Calculated properties

Q: What does PBEsol on HSE06 geometries give for the Sn_Ga–V_Zn pair in InGaZnO4 [P2/m, monoclinic] (Ga and Zn ordered in rows, charge 0, spin 1/2, about C1 symmetry, nucleus: O with 1 Zn at 2.01 Å and 3 In at 2.14 to 2.18 Å, 2.72 Å from the atom with the most spin) (remark: this charge is never the stable one; the sign means little, as η is near 1)?
A: The ¹⁷O CQ is 0.72 MHz.

Task: estimate the HISS result for a vacant O site near the interface of the HfO2/SiO2 stack on the (001) face of Si (1.3 Å deep in a-SiO2 on the lower Si(001) face, interface 4, 2 Si neighbours) (remark: one site in one model; a metastable level in HSE06; the same calculation in HSE06 missed its lab check).
Answer: energy of the +2/+1 charge transition level above the valence-band maximum of silicon 0.27 eV

Q: What does rev-vdW-DF2 give for CF3C(O)CC(CF3)O on Al-terminated θ-CuAl2(001) (remark: this method missed its lab check)?
A: The ΔE_form (ref. H2O(g), CH4(g), HF(g), H2(g)) is 7.28 eV.

Q: What does DFT-LDA give for Y,Ti-codoped polar orthorhombic (Pca2_1) HfO2 with Y on 6.25% and Ti on 3.12% of the cation sites and compensating vacancies on 1.56% of the O sites (fully relaxed Hf29Y2TiO63 supercell, one special quasi-random structure) (remark: not checked against measurements)?
A: The lattice parameter a is 5.180 angstrom, the lattice constant b is 4.998 angstrom and the c-axis lattice parameter is 5.023 angstrom.

Task: estimate the transition-state theory on rev-vdW-DF2//r2SCAN+rVV10 result for the reaction O-[C3H9Si]* + GaMe3 → O-GaMe2* + [C3H9Si]Me (GaMe3 = trimethylgallium) at a full inhibitor layer of (dimethylamino)trimethylsilane (bound by SiMe3(NMe2) + H* → SiC3H9* + C2H7N; 2.7 per nm²) on amorphous Al2O3 surface with an OH density of 7.2 nm⁻² (lateral cell area 1.11 nm², under 10 Pa of gas) (remark: not checked against measurements; one patch of a glass that a learned potential made; the slab has a lower form; with estimated vibrations).
Answer: log10 of the site-normalized net reaction rate in s⁻¹ at 150 °C, with competing channels neglected -19.4, log10 of the site-normalized net reaction rate in s⁻¹ at 250 °C, with competing channels neglected -16.1 and log10 of the site-normalized net reaction rate in s⁻¹ at 350 °C, with competing channels neglected -13.8

Q: What does PBEsol on r2SCAN+rVV10 geometries give for a slab model of the monoclinic HfO2 (111) surface (P21/c, free-standing, 5 cation layers) (H2O uptake: 2 per 49 Å² per face) (remark: the same calculation in r2SCAN+rVV10 missed its lab check)?
A: The surface energy σ (mean of both faces, relative to the crystal and free H2O at 0 K) is 0.30 J m-2 and the total-energy change on adsorption per H2O added to the pristine slab (negative if stabilizing) is -1.675 eV.

Q: What does optB88-vdW//rev-vdW-DF2 give for the loss of one H atom from adsorbed NH2NH to the N/Ti-terminated TiN(100) surface, leaving NH2N* and H* (remark: not checked against measurements)?
A: The ΔrE for separately adsorbed species is 1.07 eV.

Q: What does rev-vdW-DF2 with HSE06 band edges give for Cl_i in ferroelectric LiTaO3 (μi = μi(pure element) for every species) (remark: a lower state may be missing; not checked against measurements)?
A: The defect formation enthalpy with the Fermi energy at midgap is 3.79 eV and the thermodynamically stable charge state at EF = E_VBM + Eg/2 is -1 e.

Task: estimate the binary-encounter-Bethe (BEB) theory on Hartree-Fock orbitals with an ωB97M-V threshold result for gaseous AuCl (name: gold monochloride) (remark: not checked against measurements; its ionization threshold is unsure; Hartree-Fock's electronic state may differ from DFT's).
Answer: ionization rate constant Kiz for Maxwellian electrons at Te = 2 eV 3e-16 m³/s, ionization rate constant Kiz for Maxwellian electrons at Te = 3 eV 2.4e-15 m³/s, ionization rate constant Kiz for Maxwellian electrons at Te = 5 eV 1.5e-14 m³/s and ionization rate constant Kiz for Maxwellian electrons at Te = 10 eV 7.2e-14 m³/s

Task: estimate the harmonic transition-state theory on RPBE//rev-vdW-DF2 result for the reaction SiHCH2CHCH2* → CH2CHCH2* + SiH* on Si-terminated NiSi2(111) (remark: no saddle, as the path falls straight to the products).
Answer: log₁₀ of the forward rate constant kf (s⁻¹) at 200 °C 8.8, log₁₀ of the forward rate constant kf (s⁻¹) at 300 °C 9.8, log₁₀ of the forward rate constant kf (s⁻¹) at 400 °C 10.4 and log10 of the reverse rate constant in s⁻¹ at 300 °C, per site at unit coverages 12.4

Q: What does HSE06 ΔSCF on r2SCAN+rVV10 geometries give for a Cl atom (in Cl4HOSi2; bonded to Si; one of 4 alike) of the adsorbed product of the step O-Si(SiCl3)Cl2* + H2O → O-Si(SiCl3)Cl(OH)* + HCl (earlier: Si2Cl6 binds at O-H and loses Cl as HCl; SiCl3 = trichlorosilyl) on OH-terminated α-cristobalite SiO2(101) bearing 4.9 single Si–OH groups per square nanometer (coverage = 0.61/nm2) (remark: its lab check passed, but had no case like this; the product may have lower forms)?
A: The Cl 2p3/2 BE (vs. E_vac of the adsorbate-free surface, one-point calibration to experiment) is 206.10 eV.

Task: estimate the DFT-LDA result for polar orthorhombic (Pca21) ZrO2 with Y on 3.12% of the cation sites and Ta on 3.12% of the cation sites (stress-free, one quasi-random Zr30YTaO64 cell) (remark: not checked against measurements).
Answer: average ion-clamped dielectric constant ε∞ 5.49

Q: What does r2SCAN+rVV10 give for 4-atom Cu cluster on the W(110) surface (most stable configuration found, no reaction with the surface) (remark: this method missed its lab check)?
A: The binding energy per atom relative to isolated adatoms (positive = bound) is 0.22 eV, the adatom detachment energy (one atom, final state an isolated adatom) is 0.38 eV, the energy per atom relative to the bulk metal is -0.01 eV, the average energy per atom needed to remove all atoms of the cluster from the surface to vacuum as free atoms is 4.14 eV and the energy to split into supported clusters of 2 and 2 atoms is 0.41 eV.

Task: estimate the r2SCAN with semicore states result for an O atom (bonded to 2 In, 1 Ga and 1 Zn at 1.94 to 2.20 Å) in amorphous In-Ga-Zn oxide (In:Ga:Zn = 4:2:3) (defect-free, quenched sample 4) (remark: such values missed their lab check; a learned potential made the glass).
Answer: ¹⁷O quadrupolar coupling constant C_Q 1.51 MHz

Task: estimate the HSE06-D3//r2SCAN+rVV10 result for ClF3 adsorbed on hydroxylated hexagonal La2O3(0001), with 10.0 OH per nm² (coverage 0.83 per nm², reacted: split into F2Cl (on La) and F (on La), 1 Cl-F bond opened) (remark: not checked against measurements; one of several forms of this termination; the surface is metastable, as it has a lower form; other products may be lower).
Answer: ΔE_ads, reactive, from the gas phase (exothermic < 0) -4.93 eV

Task: estimate the transition-state theory on r2SCAN+rVV10 result for methoxo(methyl)bis(methylcyclopentadienyl)hafnium adsorbed on a full inhibitor layer of aniline (bound by aniline → C6H6N* + ½ H2; 1.9 per nm²), less one molecule per cell, on pristine Ru(0001) (1.57 nm² periodic slab model) (remark: not checked against measurements; with estimated vibrations).
Answer: Arrhenius Ea for molecular desorption at 250 °C 1.89 eV, log₁₀ of the Arrhenius prefactor for desorption of the intact molecule, in s⁻¹, at 250 °C 21.4, log10 k_des (k_des in s⁻¹) for desorption of the intact molecule at 150 °C -1.2, log10 k_des (k_des in s⁻¹) for desorption of the intact molecule at 250 °C 3.2 and log10 k_des (k_des in s⁻¹) for desorption of the intact molecule at 350 °C 6.1